Formula	Space group	Case	Functional	Result
orthorhombic La2LiO3H	No. 71	-	hybrid DFT (HSE06)	electron effective mass 0.58 m_e
SrCrF4	I4/mcm	spins ferromagnetic	LDA+U	largest spin moment on one atom 3.568 μB
orthorhombic ZrRuSi (zirconium ruthenium silicide)	No. 62	-	LAK	density of states within about 0.4 eV of the Fermi level 0.393 states/eV per atom
monoclinic VCaRbI2Cl4	No. 5	ISPIN = 1	DFT-PBEsol	lattice constant a 7.034 Å; lattice constant b 11.54 Å; lattice constant c 7.336 Å; density 3.220 g/cm³; mean distance to the nearest neighbour 2.574 Å
rhombohedral Ca-Cu-Ga compound CaCu2Ga	No. 166	-	DFT-PBEsol	elastic Debye temperature 314.9 K
trigonal Ba4TaNbO9 (barium tantalum niobium oxide)	No. 158	-	DFT-PBEsol	volume 16.9 Å³/atom
TaNb5W4Mo2	I4mm	-	DFT-PBEsol	density of states within about 0.4 eV of the Fermi level 0.705 states/eV per atom
tetragonal Ag2ScTlS4 (silver scandium thallium sulfide)	No. 82	-	DFT-PBEsol	electron effective mass 0.31 m_e
tetragonal Au-Pd-In compound Au2PdIn	No. 139	-	DFT-PBEsol	volume 17.1 Å³/atom
ScCuOSe	R-3m	on the lattice of ScCuOS	hybrid DFT (HSE06)	calculated smallest direct gap 2.167 eV
C10H6S2	P-1	at 1 GPa	rVV10	electron effective mass 1.35 m_e
hexagonal ordered BCl1.5I1.5	No. 174	-	PET-OMAD-S+D3(BJ) (machine-learned potential)	formation energy -0.67 eV/atom